Simulation summary

r2SCAN ΔSCF on HSE06 geometries predicts that an Al atom (bonded to 4 O at 1.71 to 1.81 Å; 2.5 Å from the defect's centre; 0.7 Å into the amorphous Al2O3 from the interface) at an O vacancy (charge +2; 1.9 Å into the amorphous Al2O3 from the interface) in a stack of a-Al2O3/bixbyite In2O3(001) (remark: atoms' shifts narrowly missed their lab check; one small model of the interface; includes a wider rearrangement of the stack; the frozen core made Al's shifts 12% off in test molecules) has an Al 2p BE shift vs. the same atom without the defect of 0.56 eV.